DFT results

## α-Al2O3, C substitutional on O, lowest-energy structure taken separately for each charge
DD-r2SCAN results
remark: the supercell may bias an open shell's anisotropy; not checked against measurements
slope of the formation energy with tensile biaxial strain in the (001) plane (charge 0): -93 meV/%
slope of the formation energy with tensile strain under uniaxial stress along [100] (charge 0, minimum over orientations): -46 meV/%
slope of the formation energy with tensile strain under uniaxial stress along [100] (charge 0, maximum over orientations): -7 meV/%

## the reaction SiClOC(CH3)(CHC(CH3)(O))* → acac* + SiCl* on Sc/Si-terminated ScSi(010) (axes c < a < b), acac: acetylacetonate
RPBE//rev-vdW-DF2 results
remark: the program warned about an electronic state; the path may rise further; only an estimate, as no saddle converged; further bonds break past the saddle
activation barrier from the adsorbed reactant: 0.00 eV

## loss of Cl⁺ from gas-phase SnCl2Br2⁺ leaving neutral SnClBr2
ωB97M-V//ωB97X-D3(BJ) results
remark: not checked against measurements
dissociation energy at 0 K: 5.98 eV

## CH3CH(CH)NC(CH3)NCH(CH3)CH3 adsorbed on the Co(0001) surface
rev-vdW-DF2 results
shortest bond from adsorbate C to surface Co: 1.93 Å
shortest bond from adsorbate N to surface Co: 1.92 Å
longest C-C bond length within the adsorbate: 1.54 Å
longest C-N bond length within the adsorbate: 1.50 Å

## amorphous In-Ga-Zn oxide (In:Ga:Zn = 1:3:2), Ga atom (bonded to 4 O; 3.34 Å from the defect) at interstitial H (charge +1; as a hydroxyl; nearest metals Zn at 2.4 Å, Ga at 2.4 Å, In at 2.7 Å, Zn at 3.1 Å and In at 3.1 Å)
r2SCAN results
remark: not checked against measurements; a learned potential made the glass; without the cell's charged background, about 0.2 eV higher per unit of positive charge; with the core hole its sign may differ
initial-state Ga 1s binding-energy shift (relative to its element's mean in the defect-free film): -0.12 eV
initial-state Ga 1s binding-energy shift (relative to the same atom without the defect): 0.01 eV

## H-covered Ge(001)-2×1, reaction H* + H* → H2(g) (recombinative desorption) with one atom from each of two neighbouring top atoms that aren't dimerised (GeH-H and SnH-H), 2.56 nm² supercell
HSE06-D3(BJ)//r2SCAN+rVV10 results
remark: r2SCAN+rVV10 missed its lab check on barriers; a lower path may exist
activation barrier: 1.67 eV
reverse barrier (from the adsorbed products): 1.96 eV

## bare W(110) versus amorphous Si2N2O with 1.7 NH2, 3.4 OH and 3.4 NH per nm², initial uptake of tetrakis(dimethylamido)hafnium after the inhibitor aniline (100 Pa; a layer with a one-molecule gap in each cell wherever it stays), precursor at 10 Pa
transition-state theory on r2SCAN+rVV10 (no better than guessing on published processes) results
remark: this method missed its lab check on sticking probabilities; first steps on ideal surfaces, not a film's selectivity; one patch of a glass that a learned potential made; the slab has a lower form; this approach missed its lab check on selectivity; uptake on W(110) may be too high
log10 of the uptake rate on W(110) over that on Si2N2O (150 °C): 0.0
log10 of the uptake rate on W(110) over that on Si2N2O (250 °C): 1.1

## monoclinic ZrO2 in P21/c, complex formed by a C substitutional on O and a C substitutional on O, charge +4, at a 3-fold site of O, C1 symmetry, atom: the other of the defect's two C, with 1 C, 2 O and 3 Zr as neighbours
r2SCAN results
on-site force constant (stiffest axis, with all other atoms held): 65.6 eV/Å²
on-site force constant (middle axis, with all other atoms held): 37.8 eV/Å²
on-site force constant (softest axis, with all other atoms held): 20.3 eV/Å²

## bilayer of a-Al2O3 on top of a-InGa3Zn2O8, model's 4 O atoms bonded to two Ga, one In and one Zn in the amorphous InGa3Zn2O8 in a stack
PBEsol on HSE06 geometries results
remark: atoms' shifts narrowly missed their lab check; one small model of the interface
mean initial-state O 1s binding-energy shift (relative to the mean line inside the amorphous InGa3Zn2O8): 0.18 eV
lowest initial-state O 1s binding-energy shift (relative to the mean line inside the amorphous InGa3Zn2O8): -0.28 eV
highest initial-state O 1s binding-energy shift (relative to the mean line inside the amorphous InGa3Zn2O8): 0.60 eV

## amorphous In-Ga-Zn oxide (In:Ga:Zn = 4:1:1), O atom (bonded to 2 In and 1 Ga; 1.81 Å from the defect) at interstitial H (charge -1; as a hydroxyl; nearest metals Zn at 2.3 Å, Ga at 2.5 Å, In at 2.5 Å, Zn at 2.7 Å and Ga at 2.8 Å)
r2SCAN results
remark: such values missed their lab check; a learned potential made the glass; it may ionize in a larger cell; metals trap two of the electrons, and in HSE06 such forms are almost never as stable as charge +1; the sign means little, as η is near 1
quadrupole coupling C_Q of ¹⁷O: 3.78 MHz
field-gradient asymmetry η: 0.95

## bare Pt(111), reaction MoCl5 → MoCl4* + Cl* at a full inhibitor layer of 3-hexyne (bound by hexyne → C6H9* + ½ H2; 3.0 per nm²), 1.67 nm² cell, gas at 10 Pa
transition-state theory on optB88-vdW//r2SCAN+rVV10 results
remark: not checked against measurements; a surface atom is drawn up, over an unknown barrier; an unconfirmed saddle; each molecule is taken to wait as the bound ion; the adsorbed precursor is ionized, so this holds only at about one per cell; with estimated vibrations
Arrhenius activation energy of the reaction from the adsorbed state (400 °C): 2.16 eV
log10 of the rate constant of the reaction from the adsorbed state in s⁻¹ (400 °C): -4.3
log10 of the forward rate per site in s⁻¹, ignoring the reverse reaction (400 °C): -5.7

## gas-phase reaction TaHCl4 → TaCl4 + H
a collision-limit estimate on PBE0-D3(BJ) results
remark: not checked against measurements
log10 of an upper bound on the high-pressure rate constant in s⁻¹ (200 °C): -9.5
log10 of an upper bound on the high-pressure rate constant in s⁻¹ (300 °C): -5.0
log10 of an upper bound on the high-pressure rate constant in s⁻¹ (400 °C): -1.8

## amorphous Si3N4 with 4.3 NH2 and 4.3 NH per nm², reaction N-H* + Ru(EtCp)2 → N-Ru(EtCp)* + EtCpH (Ru(EtCp)2 = bis(ethylcyclopentadienyl)ruthenium) at a full inhibitor layer of 1,2,4-triazole (bound by triazole + NH2* → C2H2N3* + NH3; 3.4 per nm²), less one molecule per cell,, 1.16 nm² cell
r2SCAN+rVV10 results
remark: not checked against measurements; its edge-sharing tetrahedra may be unusually reactive; one patch of a glass that a learned potential made; the slab has a lower form
transition-state energy (relative to the separated reactants): 2.07 eV
activation barrier (from the adsorbed state): 3.19 eV
shift of the transition-state energy by the inhibitor (inhibited less uninhibited surface, each at its best site): 0.45 eV
reaction energy (from the separated reactants to the adsorbed products): 1.12 eV
reaction energy (from the separated reactants to the separated products): 2.02 eV

## MoO2Cl2 adsorbed on Si(100)-(2×1), with one OH and one H on each dimer, and every OH on the same side of the row, coverage 0.85 per nm², reacted: 1 of its O on 1 Si, its Mo on 1 Si, inserted into a surface bond, and in the surface 1 Si-Si bond opened
r2SCAN+rVV10 results
remark: not checked against measurements; other products may be lower
reactive adsorption energy from the gas (negative if exothermic): -1.41 eV

## C-type Y2O3, Mo interstitial
HSE06 results
remark: a lower state may be missing; less sure for a partly filled d or f shell; an unsure finite-size correction; the host's gap may be too narrow; this method missed its lab check
transition level above valence band (+6/+5): 0.72 eV
transition level below conduction band (+6/+5): 4.94 eV

## bare W(110) surface, bis(ethylbenzene)molybdenum adsorbed on a full inhibitor layer of pyridine (bound by pyridine → C5H4N* + ½ H2; 4.7 per nm²), surface cell area 1.48 nm²
transition-state theory on optB88-vdW//r2SCAN+rVV10 results
remark: not checked against measurements; a structure isn't fully relaxed; with estimated vibrations
Arrhenius activation energy of molecular desorption (250 °C): 0.83 eV
log10 of the rate constant of molecular desorption in s⁻¹ (150 °C): 8.5
log10 of the rate constant of molecular desorption in s⁻¹ (250 °C): 10.4
log10 of the rate constant of molecular desorption in s⁻¹ (350 °C): 11.7

## amorphous In-Ga oxide (In:Ga = 1:1), Ga atom (bonded to 4 O; 3.64 Å from the defect) at an O vacancy holding one H (charge +1; as H on metal; the missing O was bonded to 1 In and 2 Ga; nearest metals Ga at 1.7 Å, In at 2.2 Å, Ga at 2.8 Å, In at 3.4 Å and Ga at 3.6 Å)
HSE06 on r2SCAN geometries results
remark: such values missed their lab check; a learned potential made the glass; includes a lasting rearrangement of the glass; the sign means little, as η is near 1
quadrupole coupling C_Q of ⁷¹Ga: 23.1 MHz

## Si vacancy near the interface of SiO2 on the (0001) and (000-1) faces of 4H-SiC, 0.7 Å into the 4H-SiC from interface 1, the Si face, (0001), of 4H-SiC against SiO2, at a site bonded to 3 C + 1 O
HISS results
remark: one site in one model; shallow levels aren't counted; the defect moves or rebonds away from this site; includes a wider rearrangement of the stack; its rebonding leaves an atom further out short of a bond; a broken-symmetry spin state
stable charge with the Fermi level at the VBM of 4H-SiC: 2 e
stable charge with the Fermi level at the CBM of 4H-SiC: -3 e

## Co at the (10-13)[1-210] symmetric tilt grain boundary in hcp Ru, substituting for Ru, 1.5 solute atoms per nm²
r2SCAN results
remark: the functionals differ on the solute's moment
magnetic moment of the Co solute: 1.70 μB

## TiSi2 in Fddd, exact stoichiometry, cell axes in order of increasing length a, b, c
RPBE + transition-state theory with r2SCAN vibrations results
remark: the same calculation in r2SCAN missed its lab check on diffusion in compounds; leaves out a mechanism that could be faster; a lower path may exist
Arrhenius activation energy at 300 °C of the net-transport (not tracer) diffusivity of Ti (along a): 4.72 eV
log10 of the net-transport (not tracer) diffusivity of Ti in cm²/s at 100 °C (along a): -63.0
log10 of the net-transport (not tracer) diffusivity of Ti in cm²/s at 300 °C (along a): -40.8
log10 of the net-transport (not tracer) diffusivity of Ti in cm²/s at 400 °C (along a): -34.7

## methylated a-SiO2 representing SiOCH, with surface densities of 2.8 nm⁻² for Si-CH3 and 1.4 nm⁻² for OH, 1-hexyne adsorbed, 1.45 nm² slab cell, gas phase at 10 Pa
transition-state theory on HSE06-D3(BJ)//r2SCAN+rVV10 results
remark: not checked against measurements; one patch of a glass that a learned potential made; the slab may have a lower form
log10 of the equilibrium fractional coverage by the intact molecule, ignoring reactions (250 °C): -5.5

## Ga2O3 with an amorphous structure, Ga atom (bonded to 4 O; 3.94 Å from the defect) at an O vacancy (charge +2; the missing O was bonded to 3 Ga; nearest metals Ga at 2.2 Å, Ga at 2.3 Å, Ga at 2.7 Å, Ga at 3.3 Å and Ga at 3.8 Å)
LAK on r2SCAN geometries results
remark: such values missed their lab check; a learned potential made the glass
quadrupole coupling C_Q of ⁷¹Ga: -18.9 MHz

## gaseous B(vinyl)Cl2, name: dichloro(vinyl)borane
ωB97M-V//ωB97X-D3(BJ) results
remark: not checked against measurements
vertical ionization energy: 10.72 eV
adiabatic ionization energy: 10.12 eV
vertical electron affinity: 0.31 eV
adiabatic electron affinity: 0.66 eV
anion vertical detachment energy: 0.86 eV

## BN monolayer on a polar CuInP2Se6 monolayer, √7×√7 overlayer rotated by 19° on a 1×1 polar layer strained to match it, the polar layer's out-of-plane polarization pointing away from BN, which sits on the face lacking Cu
r2SCAN+rVV10 results
remark: not checked against measurements
interlayer binding energy: 14.25 meV/Å²
interlayer spacing between the facing atomic planes: 3.470 Å
electrostatic potential step (vacuum above minus below): -0.239 V
electron transfer from the polar layer to BN: -5.16 ×10¹² cm⁻²